Formula & Space group & System & Method & Remark & E$_f$ [eV] \\
\hline
germanium & - & H$_\text{i}^{0}$ center, relative to the pure elements, supercell of 32 atoms & DFT (PBE) & doubtful & 1.37 \\
titanium nitride & I4/mmm & N$_\text{i}^{0}$ center, (001) biaxial strain ε = -4.5%, 32-atom cell, N-rich limit & MACE-MPA-0 (machine-learned potential) & - & 5.09 \\
hafnium titanate & Cm & V$_\text{O}^{0}$ center (next to 3 Ti), relative to the pure elements, supercell of 36 atoms & SevenNet-0+D3(BJ) (machine-learned potential) & - & 4.83 \\
In$_6$PAs$_5$ & P3m1 & V$_\text{As}^{0}$ center (site 2 of 5), relative to the pure elements, supercell of 36 atoms & DFT (PBEsol) & - & 2.45 \\